Computed values

When SnCdS2 in P-6m2 (on the lattice of SnHgS2) is calculated with rev-vdW-DF2, the avg. NN distance r<sub>NN</sub> is 2.559 Å and the average nearest-neighbor distance at the 3-coordinate Cd site is 2.420 Å. When CuAlO<sub>2</sub> in R-3m (cell parameters taken from CuCrO<sub>2</sub>) is calculated with PBE, the avg. NN distance r<sub>NN</sub> is 1.926 Å and the average nearest-neighbor distance at the 6-coordinate Al site is 1.984 Å. We ran PBEsol on PtCu3Al8 in C222 (+1.5% biaxial strain in the (001) plane, other dimensions held) and found that its avg. NN distance r<sub>NN</sub> is 2.560 Å, its distance from platinum to the closest atom in its first coordination shell is 2.491 Å and its largest Pt–ligand distance in the first coordination shell is 2.621 Å. When Mg<sub>3</sub>SnSi<sub>2</sub>N<sub>6</sub> in P31m (+2% (11-20) biaxial strain, out-of-plane dimension fixed) is calculated with PBE, the avg. NN distance r<sub>NN</sub> is 1.870 Å, the distance from tin to the closest atom in its first coordination shell is 2.017 Å and the largest Sn–ligand distance in the first coordination shell is 2.280 Å. We ran PBEsol on K<sub>3</sub>NaTe<sub>2</sub>O<sub>6</sub> in P-3 (-3.6% (0001) biaxial strain, out-of-plane dimension fixed) and found that its avg. NN distance r<sub>NN</sub> is 2.108 Å, its distance from tellurium to the closest atom in its first coordination shell is 1.866 Å and its largest Te–ligand distance in the first coordination shell is 1.866 Å. When NbZn<sub>3</sub> in Pm-3m (cell parameters taken from MnZn<sub>3</sub>) is calculated with PBEsol, the avg. NN distance r<sub>NN</sub> is 2.637 Å and the average nearest-neighbor distance at the 12-coordinate Nb site is 2.637 Å. We ran LDA on NaZn<sub>2</sub>Al<sub>2</sub> in I4/mmm ([001], [110] shear strain component = +3.6%) and found that its avg. NN distance r<sub>NN</sub> is 2.650 Å, its distance from sodium to the closest atom in its first coordination shell is 3.013 Å and its largest Na–ligand distance in the first coordination shell is 3.090 Å. When NaLi2CuTiSe4 in P-42m (-3% biaxial strain in the (001) plane, other dimensions held) is calculated with PBE, the avg. NN distance r<sub>NN</sub> is 2.479 Å, the distance from lithium to the closest atom in its first coordination shell is 2.565 Å and the largest Li–ligand distance in the first coordination shell is 2.565 Å. When CdInGaO<sub>4</sub> in Imma (-2.25% (100) biaxial strain, out-of-plane dimension fixed) is calculated with PBE, the avg. NN distance r<sub>NN</sub> is 2.057 Å, the distance from cadmium to the closest atom in its first coordination shell is 2.161 Å and the largest Cd–ligand distance in the first coordination shell is 2.174 Å. When K<sub>4</sub>PbP<sub>2</sub> in R-3m (cell parameters taken from K<sub>4</sub>HgP<sub>2</sub>) is calculated with PBEsol, the avg. NN distance r<sub>NN</sub> is 2.962 Å and the average nearest-neighbor distance at the 2-coordinate Pb site is 2.582 Å. We ran PBE on C40 VSi2 in P6422 (-4.5% uniaxial strain along [11-20], other dimensions held) and found that its avg. NN distance r<sub>NN</sub> is 2.472 Å, its distance from vanadium to the closest atom in its first coordination shell is 2.486 Å and its largest V–ligand distance in the first coordination shell is 2.674 Å. When TiZn in Pm-3m (cell parameters taken from MnZn) is calculated with PBE, the avg. NN distance r<sub>NN</sub> is 2.617 Å and the average nearest-neighbor distance at the 8-coordinate Ti site is 2.617 Å.